Simulation summary

HSE06 gives an interstitial H atom close to the interface of a-Al2O3 with bixbyite-type In2O3(001) (7.3 Å into the bixbyite In2O3 from interface 1, bonded to 1 O at charge +1, bonded to 2 In at charge -1) (remark: one site in one model; shallow levels aren't counted; its depth differs with its charge) a thermodynamically stable charge state for all Fermi levels in the gap of bixbyite In2O3 of 1 e. rev-vdW-DF2 predicts that the Ru(CO)_ads → Ru_ads + CO_ads step on the Al-terminated RuAl(100) surface (remark: this method missed its lab check) has an activation energy from the adsorbed reactant of 1.91 eV. harmonic transition-state theory on optB88-vdW//rev-vdW-DF2 predicts that the reaction CH3NH2* → CH3* + NH2* on Si-terminated C49-TiSi2(021) (axes a < c < b) (remark: the same calculation in rev-vdW-DF2 missed its lab check on barriers) has a log10(kf/s⁻¹) at 200 °C of 0.3, a log10(kf/s⁻¹) at 300 °C of 2.7, a log10(kf/s⁻¹) at 400 °C of 4.5, a log₁₀(k_−1/s⁻¹), reverse step, per site with θ = 1 for each reacting adsorbate, T = 300 °C of -11.9 and a log10 of the reaction probability per incident gas molecule at 300 °C of -5.6. r²SCAN + spin-orbit coupling predicts that L12 Al3Lu (remark: not checked against measurements) has a (ħω_p)² of 38.2 eV². LDA predicts that polar Pca2₁ ZrO2 with cation-site Ga and anion-site F fractions of 3.12% and 1.56% respectively (fully relaxed Zr31GaO63F supercell, one special quasi-random structure) (remark: not checked against measurements) has a unit-cell parameter a of 5.214 angstrom, a b of 5.012 angstrom and a lattice parameter c of 5.028 angstrom. rev-vdW-DF2 predicts that the reaction SiCH2CHCH2* → CH2CHCH2* + Si* on Ni-terminated δ-Ni2Si(100) (axes b < a < c) has a C-Si bond length in the transition state (breaking bond) of 2.52 angstrom, a ν_imag of the transition state (magnitude, slab frozen) of 238 cm⁻¹, a total net Bader charge of the adsorbed species in the TS geometry of 0.12 e and a ΔE_ZPE‡ for the forward reaction of -0.07 eV. ωB97M-V//PBE0-D3(BJ) predicts that the gas-phase reaction RhCp(vtms)(CO) → RhCp(vtms) + CO (vtms: vinyltrimethylsilane) (remark: not checked against measurements) has a bond dissociation enthalpy, ΔH_298 of 151.7 kJ/mol, a reaction free energy at 298 K and 1 bar of 108 kJ/mol, a reaction free energy at 500 K and 1 bar of 77 kJ/mol and a reaction free energy at 700 K and 1 bar of 46 kJ/mol. PBEsol gives Pca2_1 HfO2:(Gd,Ti) with 6.25% Gd and 3.12% Ti on the cation sublattice and 1.56% charge-compensating V_O on the O sublattice (zero stress, single Hf29Gd2TiO63 SQS cell, homogeneous polarization switching with polar and spacer layers interchanged) (remark: the same calculation in r2SCAN+rVV10 missed its lab check; another path to the same state is lower; real films switch at far lower fields) an intrinsic switching field from the maximum slope of the energy path, forward of 14.1 MV/cm and an Ec,int from the path's maximum slope, backward direction of 12.8 MV/cm. ωB97X-D3(BJ) predicts that an intermediate of the gas-phase insertion Ti(N(CH3)2)2Cl2 + SiH2 → Ti(N(CH3)2)2(SiH2Cl)Cl (off-path singlet with both the original and the newly formed bonds) has a length of the Ti–Cl bond that is cleaved in the reaction of 2.48 angstrom, a Mayer bond order of the Ti–Cl bond broken in the reaction of 0.54, a r(Ti–Si) for the bond made in the reaction of 2.78 angstrom, a Ti-Si MBO (bond formed on reaction) of 0.40, a r(Si–Cl) for the bond made in the reaction of 2.27 angstrom and a Si-Cl MBO (bond formed on reaction) of 0.71. PBE0-D3(BJ)//ωB97X-D3(BJ) gives the reactant complex of the gas-phase abstraction Ni(dmap)2 + H → Ni(CH3N(CH2)CH2CH(CH3)O)(dmap) + H2 (doublet; dmap: 1-dimethylamino-2-propoxide) (remark: not checked against measurements) a relative enthalpy ΔH at 298 K (isolated reactants taken as zero) of -82.3 kJ/mol. ωB97M-V/SMD//B3LYP-D4 predicts that aqueous-phase B–F bond cleavage in [B(OH)F2-F]⁻ by H2O with assistance from HF (with 3 extra explicit water molecules and 1 M etchant, via a direct route with no adduct, other than the lowest route identified) (remark: this method missed its lab check) has an activation free energy at 25 °C (largest rise from the reactants or any earlier minimum) of 90.2 kJ/mol. r²SCAN + T-matrix and Boltzmann transport predicts that P on Al's site in alpha-Al2O3 [R-3c] (neutral, averaged over directions) (remark: this method missed its lab check) has a critical defect concentration for a 10% drop in κL at room temperature of 3.9e+19 cm^-3 and a critical defect concentration for a 50% drop in κL at room temperature of 7.2e+20 cm^-3. harmonic transition-state theory on rev-vdW-DF2 predicts that BOC(CH3)(CHC(CH3)(O))* → acac* + B* on the Ru(10-11) surface (acac: acetylacetonate) (remark: this method missed its lab check on barriers; the barrier may be too low, as DFT didn't follow the whole path) has a log10(kf/s⁻¹) at 200 °C of 1.9, a log10(kf/s⁻¹) at 300 °C of 3.8, a log10(kf/s⁻¹) at 400 °C of 5.1 and a log₁₀(k_−1/s⁻¹), reverse step, per site with θ = 1 for each reacting adsorbate, T = 300 °C of 3.1. HSE06 predicts that a F interstitial defect (F_i) in zinc-blende SiGe (an ordered alloy, charge 0, spin 1/2, about Cs symmetry, nucleus: Si with 4 Ge at 2.36 to 2.40 Å, 2.36 Å from the atom with the most spin, mean of 3 alike) (remark: this charge is never the stable one; the isotropic part lacks core polarization) has a ²⁹Si Fermi contact term of -79.5 MHz and an axial component b of the ²⁹Si hyperfine tensor (A∥ = a + 2b) of -2.90 MHz. PBE0-D3(BJ)/SMD//B3LYP-D4 gives the aqueous cleavage of the Si-O bond of Si(CH3)(OH)2-OSiH3 (a cluster model of a low-k organosilicate) by OH⁻ (3 further explicit waters, etchant at 1 mol/L, associative path) (remark: this method missed its lab check; the change with temperature is unreliable) a log10(k_Eyring/s⁻¹) per bond at 80 °C with 1 mol/L etchant of 2.3. r²SCAN-D4//ωB97X-D3(BJ) gives the gas-phase dissociative electron attachment e⁻ + GeEtCl → GeEt + Cl⁻ (remark: not checked against measurements) a thermochemical threshold at 0 K of 0.62 eV.